Simulation summary

When tetragonal CsKCd2Cl4Br2 (space group I4/mmm) is calculated with PET-OMat-S (machine-learned potential) (remark: doubtful: the cell and its end members may not have kept one structure), the excess enthalpy over a mechanical mixture of P4/mmm CsCdCl2Br and P4/mmm KCdCl2Br is 1.127 meV/atom.